trigonal As₅C₂Nb₆W (P3m1) by PBE → density of states within about 0.4 eV of the Fermi energy 0.386 states/eV per atom
trigonal InLiSe₂ (P3m1) by PBEsol → minimum optical phonon frequency ω_min at the Γ point (imaginary modes negative) 38.59 cm-1
cubic AgAl₅S₈ (F4̄3m), 6 GPa by HSE06 → calculated bandgap 2.5 eV
orthorhombic GeO₄Ti (Cmmm) by PBE → enthalpy of formation -2.3 eV/atom